DFT results

sulvanite-type Cu3VTe4 (space group P-43m, no. 215), (100)-oriented surface / the study of adsorption in HSE06+D4 (starting from r²SCAN+rVV10's structures) / adsorption energy of O by HSE06+D4: 1.29 eV / adsorption energy of S by HSE06+D4: 0.30 eV / adsorption energy of O less that of S by HSE06+D4: 0.991 eV
C54 TiSi2 (space group Fddd), (111) surface, slab: large / the study of adsorption in HSE06+D4 (starting from r²SCAN's structures) / adsorption energy of O by HSE06+D4: -0.99 eV